First-principles data

Formula, Space group, Theory, Remark, ω_max(Γ) [cm^-1]
LaZnPO, "P4/nmm, #129", r²SCAN, without LO-TO splitting, 457
Sr7Sn(BO3)6, "R-3, #148", r²SCAN, without LO-TO splitting, 1350
Sr4CaF10, I4/m, r²SCAN, without LO-TO splitting, 352
CuMg14CoO16, "Pmmm, #47", r2SCAN+U, has imaginary modes; without LO-TO splitting, 632
Mn2CrGeS6, "R3, #146", r²SCAN, without LO-TO splitting, 324
BeZnGe2As4, "I-42m, #121", r²SCAN, without LO-TO splitting, 521
La5AgPb3, "P63/mcm, #193", r²SCAN, has imaginary modes; without LO-TO splitting, 116
Sr6Os2ON6, R-3, r²SCAN, without LO-TO splitting, 842
TiPdGe, P-62m, r²SCAN, without LO-TO splitting, 260
Cs2Hg3I8·H2O, Cm, r2SCAN+rVV10, without LO-TO splitting, 3720
A15 Ti3Sb, -, r²SCAN, without LO-TO splitting, 275
Ca3Mo2Si3O12, Ia-3d, r2SCAN+U, without LO-TO splitting, 1000